According to HSE06 on r2SCAN geometries, an O atom (bonded to 1 In, 1 Ga and 1 Zn; 2.54 Å from the defect) at an O vacancy (charge 0; the missing O was bonded to 1 Ga and 2 Zn; nearest metals Zn at 1.6 Å, Ga at 1.7 Å, Zn at 1.8 Å, Zn at 2.7 Å and Zn at 3.3 Å) in amorphous InGaZnO4 (remark: such values missed their lab check; a learned potential made the glass) has a NQCC C_Q for ¹⁷O of 4.55 MHz.
According to r2SCAN meta-GGA, an O atom (bonded to 1 In and 2 Ga at 1.88 to 2.18 Å) in amorphous oxide with a metal composition of In:Ga:Zn = 4:2:3 (pristine structure from quench run 2) (remark: such values missed their lab check; a learned potential made the glass) has a NQCC C_Q for ¹⁷O of 5.40 MHz and an EFG tensor asymmetry of 0.27.
According to r2SCAN meta-GGA, an O atom (bonded to 2 In and 1 Ga; to 3 In and 1 Ga without the defect; 2.66 Å from the defect) at an O vacancy holding one H (charge -1; as H on metal; the missing O was bonded to 2 In, 1 Ga and 1 Zn; nearest metals Zn at 1.8 Å, In at 1.8 Å, Zn at 2.5 Å, In at 2.7 Å and In at 3.5 Å) in amorphous oxide with a metal composition of In:Ga:Zn = 4:1:1 (remark: such values missed their lab check; a learned potential made the glass; it may ionize in a larger cell; metals trap two of the electrons, and in HSE06 such forms are almost never as stable as charge +1) has a NQCC C_Q for ¹⁷O of 3.66 MHz and an EFG tensor asymmetry of 0.29.
At the r2SCAN meta-GGA level, an O atom (bonded to 2 In and 2 Ga; 3.86 Å from the defect) at interstitial H (charge +1; as a hydroxyl; nearest metals In at 2.6 Å, In at 2.7 Å, In at 2.7 Å, In at 3.0 Å and Ga at 3.0 Å) in amorphous indium gallium oxide with an atomic In:Ga ratio of 1:1 (remark: such values missed their lab check; a learned potential made the glass; includes a lasting rearrangement of the glass) shows a NQCC C_Q for ¹⁷O of -2.13 MHz and an EFG tensor asymmetry of 0.30.
According to HSE06 on r2SCAN geometries, an O atom (bonded to 2 In and 1 Zn; 3.71 Å from the defect) at an O vacancy holding one H (charge -1; as H on metal; the missing O was bonded to 3 In and 1 Zn; nearest metals Zn at 1.8 Å, In at 2.2 Å, In at 2.7 Å, In at 2.8 Å and In at 3.4 Å) in amorphous oxide with a metal composition of In:Ga:Zn = 2:1:1 (remark: such values missed their lab check; a learned potential made the glass; it may ionize in a larger cell; metals trap two of the electrons, and in HSE06 such forms are almost never as stable as charge +1) has a NQCC C_Q for ¹⁷O of -2.26 MHz.
According to r2SCAN meta-GGA, an O atom (bonded to 3 Ga; 3.81 Å from the defect) at an O vacancy holding one H (charge -1; as H on metal; the missing O was bonded to 2 In, 1 Ga and 1 Zn; nearest metals In at 2.0 Å, In at 2.2 Å, Ga at 2.2 Å, Zn at 2.3 Å and Ga at 3.5 Å) in amorphous oxide with a metal composition of In:Ga:Zn = 1:3:2 (remark: such values missed their lab check; a learned potential made the glass; metals trap two of the electrons, and in HSE06 such forms are almost never as stable as charge +1) has a NQCC C_Q for ¹⁷O of 5.51 MHz and an EFG tensor asymmetry of 0.22.
At the r2SCAN meta-GGA level, an O atom (bonded to 1 In and 3 Zn at 1.92 to 2.11 Å) in amorphous oxide with a metal composition of In:Ga:Zn = 2:1:3 (pristine structure from quench run 2) (remark: such values missed their lab check; a learned potential made the glass) shows a NQCC C_Q for ¹⁷O of 2.22 MHz and an EFG tensor asymmetry of 0.32.
At the LAK on r2SCAN geometries level, an O atom (bonded to 1 In, 1 Ga and 1 Zn; 3.92 Å from the defect) at interstitial H (charge -1; as a hydroxyl; nearest metals In at 2.6 Å, In at 2.7 Å, In at 3.0 Å, In at 3.0 Å and In at 3.1 Å) in amorphous In-Ga-Zn oxide (In:Ga:Zn = 3:1:2) (remark: such values missed their lab check; a learned potential made the glass; the structure isn't a minimum in HSE06; it may ionize in a larger cell; metals trap two of the electrons, and in HSE06 such forms are almost never as stable as charge +1; includes a lasting rearrangement of the glass) shows a NQCC C_Q for ¹⁷O of 5.53 MHz.